At the PBEsol on r2SCAN geometries level, Co on Al's site in V2AlC (P63/mmc) (remark: not checked against measurements) shows a solution energy of Co relative to bulk Co and bulk Al of 1.15 eV.
At the B3LYP-D4/C-PCM with no outer waters level, the [NbF7]²⁻ anion in water (capped trigonal prismatic, singlet) shows a d_min(Nb–F) of 1.966 Å and a length of the longest niobium–fluorine bond of 2.001 Å.